Simulation summary

| Crystal | System | Method | Remark | Result |
|---|---|---|---|---|
| wurtzite GaN co-doped with Mg (8.33% of cation sites) and Zr (8.33% of cation sites) | (0001)-oriented film at -2% epitaxial strain, biaxial, one Ga40Mg4Zr4N48 special quasirandom structure, uniform switching through the hexagonal layered (h-BN-type) phase | r²SCAN+rVV10 | - | volume per cation site (TS) 22.66 Å³; (c/a)_TS 1.647; computed band gap E_g (at the transition state) 2.2 eV |
| polar orthorhombic (Pca21) ZrO2 with Mg on 6.25% of the cation sites and compensating vacancies on 3.12% of the O sites | (111) film at 0% biaxial strain, one quasi-random Zr30Mg2O62 cell, uniform polarization reversal through the tetragonal structure | r²SCAN+rVV10 | the tetragonal structure is distorted | volume per cation site (TS) 33.84 Å³; computed band gap E_g (at the transition state) 4.4 eV |
| antipolar orthorhombic (Pbca) Hf0.5Zr0.5O2 with La on 12.5% of the cation sites and compensating vacancies on 3.12% of the O sites | clamped to the polar phase's (111) plane at 0% biaxial strain, in its own lowest orientation, one quasi-random Hf14Zr14La4O62 cell | r²SCAN+rVV10 | - | cell volume per cation 34.73 Å³; mean biaxial stress (tension positive) 0.5 GPa |
| tetragonal P42/nmc Hf0.5Zr0.5O2 with Ba and Ta substituting 3.12% and 6.25% of the cations, respectively | no applied stress, one SQS realization with cell contents Zr15Hf14Ta2BaO64 | r²SCAN+rVV10 | the tetragonal cell is distorted, and is tetragonal only on average | cell volume per cation 34.17 Å³ |
| wurtzite GaN with Ca on 8.33% of the cation sites and Si on 8.33% of the cation sites | (0001) film at -2% biaxial strain, one quasi-random Ga40Ca4Si4N48 cell, lowest unconstrained path found for polarization reversal in 48 formula units | r²SCAN+rVV10 | - | volume per cation site (TS) 23.10 Å³; (c/a)_TS 1.728; computed band gap E_g (at the transition state) 2.0 eV |
| Be/Sn co-doped rocksalt GaN with 8.33% Be and 8.33% Sn on the cation sites | no applied stress, one SQS realization with cell contents Ga40Be4Sn4N48 | r²SCAN+rVV10 | - | cell volume per cation 19.15 Å³ |
| P42/nmc Hf0.5Zr0.5O2 containing 6.25 cation% La, 6.25 cation% Gd and compensating vacancies on 3.12% of O sites | no applied stress, one SQS realization with cell contents Hf14Zr14La2Gd2O62 | r²SCAN+rVV10 | - | cell volume per cation 34.10 Å³ |
| (Mg, Zr)-codoped wurtzite AlN (25% and 25% of cation sites, respectively) with the dopants ordered into continuous columns parallel to c | no applied stress, Al24Mg12Zr12N48 supercell, polarity inversion in 48 f.u. via the lowest-energy unconstrained route found | r²SCAN+rVV10 | - | volume per cation site (TS) 24.08 Å³; (c/a)_TS 1.482; computed band gap E_g (at the transition state) 2.7 eV |
| polar orthorhombic (Pca21) Hf0.75Zr0.25O2 with Ge on 3.12% of the cation sites | stress-free, one quasi-random Hf23Zr8GeO64 cell | r²SCAN+rVV10 | - | cell volume per cation 33.27 Å³; mean polar off-site displacement of the anion sublattice from fluorite 0.267 Å |
| Sc,H-codoped polar orthorhombic HfO2 (Pca2₁) with Sc on 6.25% of cation sites and H on 3.12% of anion sites | zero external stress, one special quasi-random Hf30Sc2O62H2 cell, domain-wall-free switching with interchange of the spacer and polar layers | r²SCAN+rVV10 | another path to the same state is lower | volume per cation site (TS) 35.12 Å³; computed band gap E_g (at the transition state) 5.1 eV |
| wurtzite AlN with Li on 2.08% of the cation sites and Si on 4.17% of the cation sites | stress-free, one quasi-random Al45Si2LiN48 cell, uniform polarization reversal through the layered hexagonal structure | r²SCAN+rVV10 | - | volume per cation site (TS) 19.47 Å³; (c/a)_TS 1.299; computed band gap E_g (at the transition state) 3.8 eV |
| polar orthorhombic (Pca21) HfO2 with Sn on 6.25% of the cation sites | uniform switching through the tetragonal structure, (001) film, ε_biax = -2%, one quasirandom Hf30Sn2O64 cell | r²SCAN+rVV10 | - | volume per cation site (TS) 32.24 Å³; computed band gap E_g (at the transition state) 4.8 eV |